Computed values

Compound & Symmetry & Case & Method & Remark & Result \\
\hline
IrCo2Al & P4/mmm & (110) surface, 5.5 Å film & r2SCAN+rVV10 & doubtful & density of states within about 0.2 eV of the Fermi level 0.570 states/eV per atom; spin polarisation near the Fermi level -26.05 % \\
InBP$_2$ & P3m1, No. 156 & - & PBEsol+D3 & - & density of states within about 0.2 eV of the Fermi level 0.136 states/eV per atom \\